| compound | space group | case | functional | VBM depth below vacuum [eV] |
|---|---|---|---|---|
| ZrCaO3 (11-20) surface | R3c, rhombohedral | slab thickness = 8.4 Å | HSEsol | 7.0 |